crystal & symmetry & case & theory & density of states within about 0.4 eV of the Fermi level [states/eV per atom] \\
\hline
WMo$_{3}$Te$_{8}$ & Pm, monoclinic & -1% biaxial strain in the (001) plane & LDA & 0.339 \\
TiWCN & P3, trigonal & at 5 GPa & TPSS & 0.347 \\